Computed values

crystal, symmetry, system, experimental value, theory, remark, result
cubic MnSe₂, Pa3̄, -, "MnSe2 (cubic, Pa-3): ordered moment 5 μB (for Mn, 4.2 K)", LDA, -, "near-Fermi-level density of states (DOS, window half-width ≈ 0.4 eV) 0.827 states/eV per atom; spin polarization near EF -87.73 %; max. atomic spin moment ms 1.107 Bohr magnetons"
monoclinic InSc₃O₆, Cm, -, -, PBEsol, -, density 4.678 g/cm³; average distance from each atom to its closest neighbor 2.042 Å; lattice parameter along the a axis 11.90 Å; b-axis lattice constant 3.176 Å; unit cell dimension c 6.779 Å; conventional-cell β 106.7 °
ZrTiSe2Te2, -, "sheet, +0.75% biaxial strain in its plane", -, r²SCAN, -, total energy per atom referenced to zero strain 1.091 meV atom⁻¹; mean normal membrane stress (tension positive) 0.549 N/m
CuBr, -, sheet, -, PBEsol, -, average distance from each atom to its closest neighbor 2.442 Å; separation of the outermost nuclei along the surface normal 3.567 Å; lattice parameter along the a axis 3.851 Å; Br-site bond length averaged over the 4 nearest neighbours 2.480 Å
orthorhombic NiCuSi₂, Pmn2₁, -, -, PET-OMat-S (machine-learned potential), -, arithmetic mean of the Voigt and Reuss shear moduli 38.81 GPa; aggregate Young's modulus Y (VRH) 106.1 GPa
orthorhombic Ag₃CuAu₈, C222, -, -, PBE, -, V/N 20 Å^3/atom
Ga3Al3P5As, P3m1, +1% biaxial strain in the (0001) plane, -, rSCAN, doubtful, me* 0.32 mₑ
monoclinic K₂TaNbO₆, Pm, -, -, PBEsol, -, lattice parameter along the a axis 4.004 Å; b-axis lattice constant 3.975 Å; unit cell dimension c 8.001 Å; density 5.842 g/cm³; average distance from each atom to its closest neighbor 2.099 Å; conventional-cell β 90.07 °
cubic Ba₂PbTiO₆, Fm3̄m, -, -, PBE, -, Poisson's ratio from the Hill-averaged bulk and shear moduli 0.252; isotropic aggregate VP 5.720 km/s; transverse wave speed cT in a polycrystalline solid 3.293 km/s; elastic Debye temperature θD 446.3 K
monoclinic ordered SnS₁.₅Se₀.₅, Cm, "Cm-ordered, unlike-pair fraction 33%", -, LDA, -, formation energy -0.5 eV per atom
rhombohedral Hf₂Zr₂NbN₅, R3̄m, -, -, PBEsol, -, density 10.26 g/cm³; average distance from each atom to its closest neighbor 2.232 Å; lattice parameter along the a axis 3.183 Å; unit cell dimension c 38.85 Å; Nb-site bond length averaged over the 6 nearest neighbours 2.238 Å
monoclinic Ta₄Co₆RhCu, Cm, -, -, PBEsol, -, "near-Fermi-level density of states (DOS, window half-width ≈ 0.4 eV) 1.273 states/eV per atom; spin polarization near EF -8.02 %; max. atomic spin moment ms 0.884 Bohr magnetons"
SiH, P-3m1, -3% biaxial strain in the (0001) plane, -, r²SCAN+D3(BJ), without LO-TO splitting, top zone-centre optical mode 2207 cm⁻¹
trigonal CoAgAl, P3m1, with the lattice vectors of CoCuAl, -, PBE, -, average distance from each atom to its closest neighbor 2.438 Å; Ag-site bond length averaged over the 12 nearest neighbours 2.661 Å
tetragonal TiCrRu₂N₂, P4mm, -, -, PET-OMat-S (machine-learned potential), without LO-TO splitting, top zone-centre optical mode 625 cm⁻¹
W₂Se₃O, -, sheet, -, PBE, -, average distance from each atom to its closest neighbor 2.305 Å; separation of the outermost nuclei along the surface normal 3.557 Å; lattice parameter along the a axis 3.193 Å; b-axis lattice constant 5.478 Å; O-site bond length averaged over the 3 nearest neighbours 2.094 Å
rhombohedral Al₂O₃, R3m, -, "Al2O3 (sapphire, R-3c): band gap 9.0 eV", GW (G0W0 from PBE), -, calculated bandgap 6.6 eV
tetragonal Sc₂AlN₃, I4/mmm, "uniaxial [110] strain of +3%, laterally clamped", -, PBE, -, average distance from each atom to its closest neighbor 2.099 Å; shortest N–X distance (X in the first shell) 2.077 Å; longest N bond length in the first coordination shell 2.336 Å
trigonal Hf₅NbN₆, P3̄m1, under biaxial strain of -1% in the (0001) plane, -, PBEsol, -, "near-Fermi-level density of states (DOS, window half-width ≈ 0.4 eV) 0.314 states/eV per atom"
PbTaSbO6, F-43m, -, -, LAK, -, formation energy -2.2 eV per atom
InAuSb2, P3m1, -, -, LDA, -, formation energy 0.1 eV per atom
B3 BeSe, -, uniaxial strain ∥ [110]: -1%, -, GFN1-xTB (tight binding), -, V/N 17 Å^3/atom
tetragonal YLuO₃, I4/mcm, -, -, PBEsol, -, formation energy -3.4 eV per atom
B11 TiAg, P4/nmm, +1.5% biaxial strain in the (001) plane, -, PBE, -, out-of-plane strain ε⊥ for the (001) orientation -1.680 %